Compound	Space group	Case	Theory	Computed band gap [eV]	measured
rhombohedral B4N2PAs	R3m	-1.5% uniaxial strain along [0001]	r2SCAN	0.40	-
SrMg3S4	P4/mmm	-	LMBJ	3.43	-
monoclinic BaSr3C8	C2	-	evGW0@r²SCAN	4.62	-
orthorhombic Cl	Cmce	at 4 GPa	HISS	4.95	-
NiAs-type BaO	-	-3% biaxial strain in the (11-20) plane, other dimensions held	sX-LDA	3.47	unstrained BaO (rocksalt, Fm-3m): band gap = 4.0 eV
Cd5S3Te2	R3m	-	PBEsol	0.00	CdS0.6Te0.4 (alloy): optical gap = 1.54 eV (film, direct allowed transition, Tauc plot)
orthorhombic CaGeO3 perovskite	-	-2.25% biaxial strain in the (100) plane, other dimensions held	evGW0@PBEsol	5.08	-
spinel Mg2SiO4	-	-3% uniaxial strain along [111]	PBEsol	4.92	unstrained Mg2SiO4 (forsterite, Pnma): optical gap = 7.5 eV (single crystal, onset of absorption, possibly excitonic, band gap may be higher, optical transmission)